cubic Au(111) contact to triclinic Te3SeO8(001) by r2SCAN+rVV10 with HSE06 band edges (remark: this method failed a lab check: a barrier's change between two metals on one substrate) -> electron injection barrier 1.62 eV, hole injection barrier 2.30 eV
H interstitial at the interface between Ti3SiC2(0001) and 4H-SiC(0001), 3.05×10¹⁴/cm² by HSE06 hybrid DFT (remark: a nearly equal site gives another shift; the cell has a built-in field; an idealized interface; the same calculation in r2SCAN failed its lab check on Si and Ge) -> ΦBn 0.88 eV, p-type SBH 2.25 eV